Simulation summary

r2SCAN+rVV10 predicts that RbAgTe (No. 129) has an electron density-of-states effective mass of 0.18 m₀, a smallest principal value of the conduction-band effective mass tensor of 0.18 m₀, a maximum directional electron effective mass of 0.19 m₀, a CB to CB+1 separation ΔE at the CBM k-point of 0.47 eV, a density of states effective mass of holes mdh of 3.26 m₀ and a hole effective mass in the lightest direction of 0.48 m₀.